Computed values

According to r²SCAN on HSE06 geometries, a Zr_Hf-W_Hf pair in baddeleyite-type HfO2 (charge +1, spin 1/2, about C1 symmetry, nucleus: Zr with 7 O at 2.04 to 2.29 Å, part of the defect, 3.45 Å from the atom with the most spin) has a Voronoi spin population of the atom of 0.002 electrons. According to r²SCAN on HSE06 geometries, a Ti_Si-C_Si pair in 4H-CSi (4H polytype, charge -1, spin 1/2, on the quasi-cubic site of Si and the quasi-cubic site of Si, about C1 symmetry, nucleus: C with 3 Si at 1.84 to 1.85 Å and 1 Ti at 2.10 Å, 2.1 Å from the atom with the most spin) has a Voronoi spin population of the atom of 0.002 electrons.